Relaxed structures from a DFT study of these cases:
- C on O's site with added H near the interface of amorphous Al2O3 on amorphous In3GaZn2O8
- C on O's site near the interface of amorphous Al2O3 on amorphous In3GaZn2O8

They can include metastable forms and reference structures, such as a clean host or a free molecule. Learned potentials proposed many of the starting structures, and made any amorphous part.

A periodic cell (Al52CGa10HIn30O157Zn20, charge -1), relaxed in HSE06:
271
Lattice="11 0 0 0 11 0 0 0 26.1985" pbc="T T T"
O 7.542 9.475 0.237
O 0.331 10.07 0.199
In 8.238 3.527 0.397
O 5.529 7.194 0.605
In 2.581 3.746 0.663
Zn 6.938 0.237 0.8
Zn 3.603 0.338 0.769
O 9.246 5.169 1.012
Ga 5.74 5.311 1.041
O 5.992 3.192 1.131
In 3.458 7.468 1.086
O 1.306 7.717 1.125
In 9.384 9.093 1.079
O 3.871 5.222 1.407
In 0.104 6.007 1.411
Zn 0.056 2.385 1.619
O 9.181 2.253 1.698
O 3.271 9.671 1.74
O 3.302 2.025 1.92
Zn 1.333 9.722 1.952
O 1.053 3.949 2.259
O 5.87 0.128 2.419
O 9.466 7.483 2.388
O 0.87 0.776 2.588
O 8.869 10.495 2.58
O 6.541 5.672 2.736
Zn 8.482 5.71 2.726
In 5.363 2.124 2.775
O 3.91 7.261 3.131
Zn 4.142 5.176 3.421
Ga 10.329 0.06 3.538
Ga 2.361 1.519 3.489
Zn 8.879 2.692 3.538
O 0.572 6.475 3.577
O 0.26 9.421 3.633
In 4.263 9.424 3.578
O 7.162 1.952 3.942
O 9.451 4.476 4.01
Ga 10.211 7.712 4.099
O 4.752 3.51 4.176
O 6.145 8.926 4.189
In 7.269 10.696 4.166
O 3.56 0.336 4.282
In 0.661 4.406 4.3
Zn 2.309 7.081 4.275
O 10.033 1.472 4.619
In 6.46 6.893 4.578
O 2.669 5.249 4.812
O 1.782 2.559 4.891
O 8.555 7.131 4.983
O 2.929 8.677 5.204
Zn 1.18 9.466 5.407
In 6.323 2.864 5.627
O 8.861 10.163 5.577
O 6.891 4.974 5.664
O 10.848 8.065 5.869
O 6.404 0.502 6.012
Zn 4.367 0.471 6.05
In 8.981 4.942 6.065
In 3.132 3.887 6.222
O 5.146 6.865 6.201
O 0.118 4.855 6.255
In 9.172 1.029 6.51
Zn 1.184 1.598 6.571
O 4.516 2.365 6.593
O 8.121 2.93 6.759
In 8.916 8.391 6.834
O 1.131 10.652 6.876
Zn 0.38 6.555 7.068
In 3.891 8.185 7.081
Zn 5.889 5.451 7.303
O 10.594 2.08 7.483
O 4.399 10.181 7.517
O 9.362 6.386 7.638
O 2.118 2.876 7.757
O 1.781 7.743 7.839
O 7.197 8.707 7.926
O 4.185 4.697 8.039
In 6.468 10.727 8.026
Ga 0.934 9.473 8.246
O 8.387 0.536 8.431
In 4.003 2.483 8.685
O 10.179 9.095 8.764
O 5.982 1.698 8.944
In 7.795 2.776 8.862
O 6.843 4.816 8.902
O 4.429 7.918 9.138
In 0.381 2.966 9.152
Zn 8.658 5.57 9.263
O 3.235 0.852 9.616
O 9.441 3.821 9.76
Zn 2.146 7.499 9.814
In 6.535 8.049 9.796
In 3.974 9.978 9.811
O 1.825 9.531 9.854
In 4.686 5.235 10.015
In 9.294 0.137 10.248
O 6.087 10.07 10.179
O 10.991 1.211 10.274
Ga 10.07 8.07 10.342
O 1.725 3.854 10.436
O 8.443 7.172 10.416
O 0.411 6.9 10.649
O 4.521 3.259 10.668
Zn 1.67 0.381 10.782
Zn 5.928 1.724 10.925
O 7.978 1.718 10.914
O 3.12 6.373 11.014
O 5.927 6.463 11.131
O 9.763 9.511 11.535
Ga 2.893 2.929 11.64
In 1.318 5.402 11.899
In 9.166 3.019 11.963
O 3.779 9.463 11.991
Zn 7.759 6.465 12.199
In 4.428 7.426 12.324
C 2.321 1.253 12.405
O 10.772 4.063 12.533
O 5.493 1.139 12.671
O 7.919 4.597 12.727
Zn 5.589 10.243 12.675
O 2.946 4.363 12.81
O 6.224 8.427 12.787
H 3.201 0.915 12.955
O 10.019 1.453 13.337
Ga 9.91 8.968 13.322
Ga 0.873 1.445 13.604
O 8.694 7.578 13.554
In 2.429 9.541 13.616
O 0.614 8.389 13.727
O 3.341 7.581 14.022
O 0.863 5.686 14.084
Ga 5.933 1.933 14.232
O 5.606 3.785 14.281
Al 7.377 4.19 14.339
Al 10.953 4.225 14.263
Zn 3.792 4.429 14.434
O 7.713 2.427 14.516
In 7.138 8.543 14.633
O 1.208 10.916 14.647
O 6.36 10.482 14.692
O 0.927 2.885 14.803
O 9.386 9.93 14.846
Al 0.749 7.131 14.976
In 9.194 1.095 15.238
O 9.533 4.443 15.318
O 7.269 5.648 15.429
O 3.064 9.425 15.728
Al 3.615 7.671 15.846
O 4.033 5.801 15.915
O 10.2 7.276 15.893
O 5.261 1.556 15.968
Al 8.956 6 16.033
O 5.619 7.692 15.965
Al 6.17 0.06 16.322
O 3.028 3.55 16.291
O 1.912 6.921 16.256
Al 9.755 8.976 16.331
Al 1.799 10.534 16.284
Al 5.733 5.88 16.44
Al 1.229 2.647 16.55
Al 2.378 5.224 16.712
O 8.073 8.454 16.66
O 7.852 0.411 16.807
O 10.401 2.063 16.754
O 2.081 1.152 16.894
Al 4.549 2.875 16.963
O 0.268 9.729 16.975
O 0.682 4.348 17.066
Al 9.771 3.659 17.287
O 5.711 4.206 17.256
O 5.501 9.859 17.421
Al 6.517 8.283 17.516
O 8.879 5.244 17.646
O 8.032 2.938 17.788
O 3.843 7.779 17.878
O 6.583 6.434 17.999
Al 7.248 4.49 18.133
O 2.575 10.281 18.249
Al 7.917 1.288 18.334
Al 4.069 9.431 18.343
O 4.2 2.061 18.467
O 2.547 5.336 18.466
Al 2.543 1.161 18.717
Al 0.819 9.653 18.698
O 1.432 2.605 18.794
Al 2.685 6.998 18.954
O 10.2 3.546 19.137
Al 1.077 4.41 19.056
O 6.467 0.667 19.161
O 1.311 8.04 19.193
O 6.797 8.575 19.268
O 10.133 9.136 19.3
O 9.307 0.944 19.375
Al 10.869 1.905 19.499
O 0.035 5.808 19.454
O 0.757 0.248 19.562
Al 7.189 6.846 19.716
O 7.458 4.782 19.889
Al 9.418 5.082 19.897
Al 10.636 7.483 19.922
Al 5.065 1.596 19.973
O 8.9 6.85 20.042
O 4.507 9.416 20.14
Al 6.354 10.05 20.279
Al 9.46 10.416 20.263
O 3.33 0.936 20.41
O 3.413 6.828 20.553
O 1.813 4.357 20.9
O 5.908 6.445 20.898
O 5.886 2.885 20.982
O 7.946 10.261 21.059
O 0.419 1.953 21.256
Al 6.115 4.685 21.327
Al 4.799 7.824 21.294
O 5.548 0.42 21.378
Al 0.924 0.242 21.456
Al 3.765 10.534 21.473
O 9.809 4.677 21.599
Al 2.916 5.54 21.638
O 0.112 7.481 21.636
O 2.048 9.874 21.551
O 10.381 10.463 21.744
O 6.13 8.849 21.968
Al 1.341 3.142 22.078
O 4.33 4.618 22.219
Al 6.488 1.726 22.305
Al 1.666 8.196 22.386
Al 0.072 5.791 22.495
O 3.588 8.308 22.582
Al 7.522 9.626 22.642
O 8.146 2.334 22.69
O 7.153 4.887 22.839
O 1.847 6.341 22.791
O 2.726 2.458 23.012
Al 8.808 4.155 22.968
O 0.593 4.08 23.326
O 3.953 10.957 23.282
O 0.989 0.462 23.43
Al 10.409 10.026 23.426
Al 4.115 3.431 23.515
O 8.936 8.933 23.456
O 6.993 0.119 23.551
O 5.556 2.415 23.688
O 9.758 5.916 23.731
Al 2.622 0.895 23.873
O 0.709 8.845 23.857
O 4.963 6.465 24.092
Al 6.508 5.788 24.238
Al 4.098 7.931 24.208
Al 8.538 1.556 24.254
Al 5.382 10.826 24.329
Al 9.197 7.409 24.394
O 9.803 0.345 24.558
O 9.324 3.383 24.596
O 7.507 7.146 24.827
O 5.338 9.126 24.807
Al 0.061 3.834 24.965
Al 0.512 0.601 25.345
O 3.985 3.394 25.3
O 2.773 8.062 25.34
O 2.331 0.618 25.546
O 7.44 1.806 25.635
Al 5.66 2.583 25.588
O 6.574 4.652 25.592
Al 0.972 8.423 25.615
O 5.168 0.769 25.819
O 10.214 7.794 25.771
Al 6.499 8.234 25.81
O 0.428 2.315 25.85
O 1.012 4.925 25.972

A periodic cell (Al52CGa10HIn30O157Zn20, charge +6, net moment 1 μB), relaxed in HSE06:
271
Lattice="11 0 0 0 11 0 0 0 26.1985" pbc="T T T"
O 0.362 10.024 0.246
O 7.603 9.443 0.335
In 8.28 3.498 0.46
In 2.629 3.827 0.592
O 5.595 7.182 0.61
Zn 6.893 0.194 0.776
Zn 3.601 0.365 0.758
Ga 5.838 5.319 1.026
O 6.07 3.214 1.145
O 9.143 5.218 1.08
In 0.017 6.052 1.085
In 3.531 7.443 1.087
In 9.457 9.093 1.148
O 1.39 7.656 1.164
O 3.953 5.231 1.389
Zn 0.11 2.517 1.564
O 3.304 9.687 1.738
O 9.268 2.301 1.813
O 3.346 2.09 1.894
Zn 1.379 9.635 1.962
O 1.045 4.178 2.17
O 5.839 0.112 2.481
O 0.858 0.896 2.549
O 9.803 7.479 2.461
In 5.438 2.144 2.736
O 8.971 10.464 2.716
O 6.598 5.653 2.77
Zn 8.579 5.839 2.84
O 4.052 7.288 3.144
Zn 4.246 5.148 3.346
Ga 2.347 1.636 3.392
In 4.45 9.489 3.458
Ga 10.435 0.164 3.551
Zn 9.014 2.704 3.658
O 0.392 9.512 3.723
O 7.27 1.943 3.916
O 9.606 4.498 4.13
O 4.736 3.431 4.191
In 0.742 4.536 4.213
O 6.258 8.94 4.191
In 7.338 10.72 4.171
O 3.245 0.288 4.327
Ga 10.297 7.911 4.256
O 0.674 6.651 4.438
Zn 2.564 7.176 4.397
In 6.415 6.908 4.535
O 2.771 5.273 4.73
O 10.187 1.455 4.834
O 1.758 2.703 4.793
O 8.588 7.142 4.869
Zn 1.755 9.991 5.067
O 3.229 8.798 5.23
In 6.392 2.8 5.58
O 6.817 4.892 5.628
O 8.675 10.228 5.772
O 6.195 0.506 5.89
Zn 4.226 0.542 5.979
In 3.292 3.851 6.019
In 8.896 5.05 6.033
O 10.692 8.298 6.19
O 5.231 6.94 6.284
Zn 1.087 1.658 6.367
O 4.58 2.374 6.632
Zn 0.647 6.615 6.561
In 9.303 0.958 6.701
O 10.998 4.818 6.733
O 1.062 10.739 6.652
O 8.216 2.859 6.775
In 8.645 8.413 6.867
In 4.031 8.34 7.126
Zn 5.891 5.433 7.267
O 2.096 2.938 7.544
O 8.597 6.436 7.515
O 1.894 7.713 7.645
Ga 0.614 9.236 7.674
O 4.192 10.459 7.701
O 6.821 8.882 7.883
In 6.33 10.898 7.895
O 10.809 1.71 8.014
O 4.111 4.721 8.001
O 8.228 0.653 8.521
In 0.314 3.7 8.509
In 3.898 2.559 8.611
O 9.937 9.111 8.604
In 7.606 2.768 8.791
O 6.652 4.676 8.982
O 5.728 1.618 9.077
Zn 8.36 5.693 9.21
Zn 0.834 0.677 9.32
O 4.199 8.22 9.278
O 1.427 9.818 9.346
O 9.386 4.018 9.502
Zn 2.161 7.451 9.562
In 3.425 10.219 9.724
In 6.429 8.228 9.774
In 4.687 5.217 9.932
O 2.72 1.266 9.981
Ga 9.983 8.216 10.2
O 1.488 3.853 10.32
O 0.379 7.053 10.422
O 8.357 7.28 10.359
In 8.52 0.066 10.506
O 6.621 10.156 10.559
O 4.33 3.317 10.687
O 10.495 1.109 10.853
O 7.74 2.041 10.901
O 2.983 6.226 10.972
O 5.806 6.593 10.958
Zn 5.752 1.959 11.074
Ga 2.63 2.701 11.245
In 8.941 3.548 11.517
O 9.657 9.553 11.507
In 1.045 5.488 11.6
O 3.731 9.582 11.734
C 10.827 1.139 12.101
Zn 7.614 6.707 12.111
In 4.266 7.488 12.11
O 1.098 1.215 12.345
O 10.689 3.972 12.348
Zn 5.665 10.217 12.334
O 7.75 4.827 12.577
O 5.499 1.068 12.754
O 6.044 8.373 12.811
O 9.96 1.098 12.998
O 2.933 2.936 13.095
Ga 9.824 9.053 13.279
O 8.625 7.677 13.524
In 2.487 9.577 13.502
O 0.805 5.774 13.721
O 0.569 8.607 13.743
O 3.276 7.584 13.878
Ga 1.81 1.793 14.01
Al 10.822 4.346 14.041
Ga 6.026 1.97 14.229
O 5.719 3.792 14.195
Al 7.523 4.301 14.255
O 7.845 2.45 14.409
Zn 3.86 4.156 14.379
In 6.919 8.166 14.625
H 7.64 10.417 14.747
O 0.701 3.041 14.761
Al 0.745 7.162 14.783
O 9.418 10.098 14.841
O 6.666 10.37 14.817
O 9.338 4.671 14.896
In 9.251 1.206 15.3
O 7.179 5.781 15.333
O 2.951 9.357 15.589
O 1.763 1.011 15.717
Al 3.535 7.587 15.746
O 3.982 5.657 15.771
O 10.218 7.316 15.754
Al 8.911 6.09 15.938
O 5.34 1.515 15.962
O 5.464 7.621 16.001
O 1.868 6.8 16.058
O 2.987 3.388 16.267
Al 9.725 8.981 16.25
Al 5.666 5.798 16.412
Al 1.887 10.414 16.403
Al 6.266 0.071 16.465
Al 1.155 2.625 16.538
Al 2.341 5.156 16.648
O 8.053 8.347 16.558
O 10.373 2.103 16.753
O 7.948 0.431 16.85
O 0.276 9.761 16.933
Al 4.561 2.799 17.009
O 0.643 4.334 17.061
O 5.722 4.138 17.21
O 5.518 9.789 17.359
Al 9.787 3.645 17.463
O 8.873 5.193 17.466
Al 6.517 8.214 17.514
O 3.678 7.851 17.779
O 8.085 2.926 17.886
O 6.561 6.372 17.962
O 2.726 10.576 17.989
Al 7.258 4.49 18.113
Al 4.081 9.455 18.317
Al 7.959 1.273 18.414
O 1.443 2.34 18.431
O 2.526 5.349 18.386
O 4.183 1.999 18.514
Al 0.645 9.621 18.703
Al 2.653 7.01 18.934
Al 2.607 1.113 19
Al 1.071 4.452 19.043
O 6.468 0.618 19.104
O 1.286 8.08 19.147
O 10.342 3.511 19.193
O 6.792 8.52 19.242
O 10.048 9.122 19.294
O 9.379 0.894 19.39
O 0.012 5.816 19.444
Al 10.934 1.809 19.477
O 0.88 0.161 19.551
Al 7.186 6.796 19.725
O 7.521 4.778 19.854
Al 5.133 1.549 20.029
Al 9.419 5.085 20.004
Al 10.605 7.475 19.958
O 8.895 6.841 20.059
O 4.484 9.412 20.088
Al 6.349 9.966 20.311
Al 9.431 10.383 20.331
O 3.413 6.804 20.502
O 3.381 0.915 20.555
O 1.885 4.259 20.767
O 5.903 6.378 20.876
O 5.967 2.836 20.983
O 7.93 10.229 21.088
O 0.564 1.898 21.158
Al 4.804 7.744 21.3
O 5.599 0.364 21.378
Al 6.121 4.636 21.358
Al 0.964 0.187 21.54
O 9.823 4.654 21.64
Al 2.942 5.483 21.572
O 0.114 7.468 21.647
O 2.071 9.818 21.561
Al 3.805 10.431 21.561
O 10.401 10.438 21.759
O 6.13 8.806 21.915
Al 1.424 3.099 22.035
O 4.352 4.572 22.177
Al 6.547 1.664 22.343
Al 1.685 8.16 22.396
Al 0.093 5.766 22.531
O 3.624 8.303 22.571
O 8.201 2.286 22.713
O 1.876 6.289 22.72
Al 7.505 9.576 22.678
O 7.184 4.857 22.833
O 2.776 2.442 23.011
Al 8.815 4.093 22.992
O 0.633 4.031 23.245
O 3.988 10.93 23.323
O 1.026 0.465 23.41
Al 10.405 9.98 23.449
Al 4.162 3.413 23.511
O 8.942 8.896 23.482
O 7.011 0.089 23.567
O 5.602 2.39 23.694
O 9.821 5.877 23.784
Al 2.656 0.891 23.884
O 0.726 8.818 23.875
O 5.013 6.461 24.038
Al 6.548 5.769 24.234
Al 4.162 7.931 24.206
Al 8.599 1.539 24.296
Al 9.242 7.372 24.419
Al 5.412 10.829 24.37
O 9.85 0.303 24.589
O 9.362 3.347 24.615
O 5.422 9.114 24.811
Al 0.109 3.768 24.879
O 7.557 7.11 24.854
O 4.033 3.392 25.292
O 2.833 8.054 25.343
Al 0.539 0.57 25.372
O 2.343 0.568 25.545
Al 5.729 2.624 25.581
O 6.596 4.601 25.563
Al 1.05 8.418 25.625
O 7.497 1.782 25.68
O 0.477 2.299 25.836
O 1.043 4.91 25.834
O 10.283 7.72 25.82
Al 6.575 8.221 25.828
O 5.212 0.779 25.862

A periodic cell (Al52Ga10In30O158Zn20), relaxed in r2SCAN:
270
Lattice="11 0 0 0 11 0 0 0 26.1985" pbc="T T T"
O 0.381 10.031 0.21
O 7.575 9.448 0.326
O 5.458 7.124 0.356
In 8.237 3.484 0.508
In 2.594 3.779 0.609
Zn 3.605 0.364 0.75
Zn 6.877 0.21 0.794
Ga 5.78 5.298 0.974
O 9.058 5.262 0.989
O 6.061 3.222 1.097
In 3.446 7.426 1.132
In 0.004 5.999 1.213
O 1.316 7.679 1.187
In 9.427 9.067 1.217
O 3.911 5.217 1.386
Zn 0.109 2.487 1.625
O 3.287 9.671 1.689
O 9.253 2.27 1.811
O 3.329 2.058 1.892
Zn 1.356 9.687 1.988
O 0.984 4.178 2.205
O 5.81 0.11 2.441
O 9.732 7.425 2.514
O 0.852 0.843 2.564
O 6.559 5.684 2.682
O 8.939 10.487 2.72
In 5.424 2.155 2.752
Zn 8.535 5.774 2.824
O 4.025 7.286 3.147
Ga 2.348 1.598 3.436
Zn 4.266 5.176 3.371
In 4.423 9.489 3.472
Ga 10.409 0.131 3.623
Zn 8.996 2.679 3.683
O 0.361 9.478 3.741
O 7.245 1.925 3.927
O 9.528 4.503 4.104
O 6.272 8.914 4.13
O 4.766 3.471 4.203
In 7.339 10.703 4.24
O 3.263 0.24 4.346
In 0.698 4.483 4.316
Ga 10.275 7.882 4.321
O 0.647 6.622 4.42
Zn 2.526 7.154 4.443
In 6.441 6.886 4.559
O 2.757 5.254 4.706
O 10.149 1.475 4.84
O 1.773 2.645 4.853
O 8.581 7.157 4.983
Zn 1.735 9.945 5.104
O 3.213 8.759 5.263
O 6.841 4.883 5.646
In 6.404 2.759 5.65
O 8.761 10.187 5.767
Zn 4.256 0.483 6.025
O 6.239 0.461 5.979
In 3.306 3.884 6.06
In 8.914 4.988 6.1
O 5.177 6.872 6.241
O 10.75 8.277 6.227
Zn 1.185 1.622 6.511
O 4.548 2.332 6.627
O 0.987 10.718 6.646
O 0.069 4.729 6.656
Zn 0.617 6.577 6.659
In 9.369 0.915 6.771
O 8.267 2.856 6.805
In 8.69 8.369 6.936
In 4.034 8.28 7.177
Zn 5.886 5.431 7.282
O 2.103 2.968 7.601
O 8.892 6.376 7.631
O 1.887 7.674 7.727
O 4.19 10.4 7.717
Ga 0.644 9.226 7.752
O 6.838 8.771 7.896
O 4.128 4.706 8.002
In 6.337 10.825 8.047
O 10.851 1.676 8.118
O 8.256 0.632 8.565
In 0.309 3.7 8.598
In 3.897 2.549 8.652
O 9.96 9.072 8.658
In 7.627 2.769 8.85
O 6.686 4.735 8.964
O 5.727 1.639 9.083
Zn 8.432 5.651 9.315
O 4.251 8.07 9.298
O 1.44 9.845 9.39
Zn 0.793 0.678 9.554
O 9.395 3.952 9.614
Zn 2.249 7.424 9.665
In 3.458 10.21 9.795
In 4.729 5.282 9.949
In 6.493 8.137 9.856
O 2.689 1.287 10.077
Ga 10.042 8.181 10.268
O 1.468 3.877 10.4
O 6.573 10.163 10.441
O 0.485 7.084 10.543
O 8.441 7.209 10.491
In 8.52 0.071 10.617
O 4.345 3.366 10.707
O 10.407 1.269 10.922
O 7.653 2.054 10.92
Zn 5.723 2.024 11.13
O 3.07 6.2 11.097
O 5.947 6.494 11.151
Ga 2.665 2.751 11.292
O 9.674 9.5 11.573
In 9.057 3.328 11.696
O 3.72 9.383 11.736
In 1.15 5.508 11.765
Zn 5.538 10.277 12.201
O 10.726 1.043 12.323
Zn 7.72 6.582 12.278
In 4.421 7.401 12.268
O 10.631 4.267 12.499
O 5.336 1.076 12.731
O 7.823 4.697 12.761
O 6.114 8.555 12.84
O 2.071 0.338 12.989
O 9.519 1.467 12.993
O 2.704 3.124 13.113
Ga 9.889 8.935 13.309
In 2.482 9.445 13.475
O 8.597 7.631 13.713
O 0.625 8.415 13.746
Ga 1.867 1.713 14.046
O 3.336 7.534 13.978
O 1.057 5.633 14.051
O 5.546 3.587 14.219
Al 10.914 4.307 14.204
Al 7.238 4.123 14.304
Ga 5.971 1.635 14.361
Zn 3.776 4.17 14.381
O 7.725 2.415 14.577
In 7.006 8.795 14.643
O 0.608 2.825 14.792
O 9.581 10.041 14.806
Al 0.796 7.113 14.949
O 6.494 10.784 14.958
In 9.288 1.157 15.184
O 9.624 4.602 15.358
O 7.207 5.513 15.492
O 3 9.393 15.612
O 4.001 5.692 15.822
Al 3.609 7.637 15.795
O 1.913 1.056 15.884
O 10.26 7.346 15.864
Al 8.892 6.164 15.991
O 5.554 7.673 15.957
O 5.233 1.578 16.157
O 1.939 6.91 16.247
Al 9.758 9.039 16.287
O 2.971 3.435 16.363
Al 5.671 5.829 16.421
Al 1.956 10.441 16.457
Al 1.186 2.584 16.593
O 8.075 8.383 16.592
Al 6.355 0.272 16.719
Al 2.393 5.208 16.698
O 8.208 0.303 16.826
O 10.394 2.067 16.864
O 0.343 9.761 16.949
Al 4.497 2.829 17.146
O 0.72 4.358 17.059
Al 9.846 3.841 17.158
O 5.63 4.185 17.376
O 8.17 3.105 17.527
Al 6.5 8.252 17.492
O 5.578 9.861 17.463
O 8.942 5.405 17.639
O 3.802 7.864 17.874
Al 7.294 4.563 18.01
O 6.562 6.411 17.955
Al 8.258 1.478 18.115
O 2.713 10.567 18.104
Al 4.12 9.503 18.359
O 6.573 1.141 18.493
O 1.47 2.415 18.541
O 2.579 5.362 18.463
O 4.101 1.999 18.75
Al 0.691 9.603 18.706
Al 1.082 4.427 19.015
Al 2.755 7.024 19.025
O 10.294 3.57 19.072
Al 2.547 1.105 19.171
O 1.333 8.056 19.175
O 6.716 8.495 19.265
O 10.068 9.124 19.278
O 9.286 0.993 19.439
Al 10.858 1.885 19.414
O 0.739 0.2 19.462
O 0.072 5.824 19.468
Al 7.186 6.799 19.678
Al 5.534 1.693 19.77
O 7.519 4.748 19.786
Al 9.428 5.082 19.84
Al 10.599 7.471 19.939
O 8.888 6.847 20.025
O 4.407 9.557 20.113
Al 9.39 10.417 20.269
Al 6.217 9.742 20.467
O 3.491 6.769 20.641
O 1.849 4.204 20.779
O 2.803 0.706 20.878
O 6.078 2.89 20.948
O 5.996 6.348 20.912
O 5.81 0.476 21.026
O 7.903 10.055 21.018
O 0.384 1.928 21.138
Al 6.251 4.625 21.273
Al 0.986 0.204 21.39
O 1.763 9.56 21.45
O 9.77 4.655 21.547
Al 2.9 5.396 21.566
Al 3.463 10.121 21.576
O 10.995 7.404 21.665
O 10.338 10.524 21.713
Al 4.886 7.406 21.811
Al 1.317 3.054 22.022
O 6.084 8.77 22.026
O 4.35 4.547 22.176
Al 6.593 1.641 22.266
Al 1.535 8.06 22.413
Al 0.006 5.722 22.463
O 3.521 8.428 22.612
O 8.218 2.304 22.705
O 1.819 6.233 22.699
Al 7.553 9.556 22.671
O 7.19 4.859 22.81
O 2.687 2.466 23.021
Al 8.837 4.135 22.975
O 0.523 4.006 23.231
O 3.992 10.922 23.185
O 1.04 0.367 23.323
O 6.957 0.072 23.44
Al 10.465 10.052 23.391
Al 4.136 3.353 23.459
O 8.979 8.933 23.49
O 5.561 2.304 23.606
O 5.066 6.709 23.568
O 9.729 5.87 23.727
Al 2.642 0.865 23.786
O 0.67 8.769 23.885
Al 6.498 5.82 24.138
Al 8.669 1.629 24.301
Al 4.096 8.053 24.255
Al 5.387 10.892 24.294
Al 9.226 7.387 24.411
O 9.881 0.357 24.56
O 9.351 3.376 24.624
O 7.492 7.166 24.767
O 5.364 9.187 24.828
Al 0.098 3.777 24.909
O 4.021 3.403 25.233
O 2.76 7.985 25.338
Al 0.559 0.565 25.4
O 6.435 4.629 25.43
O 2.373 0.567 25.466
Al 5.708 2.637 25.527
O 7.481 1.797 25.618
Al 0.973 8.391 25.653
O 5.19 0.808 25.803
O 0.47 2.294 25.845
O 1.018 4.94 25.833
O 10.226 7.703 25.833
Al 6.54 8.262 25.811
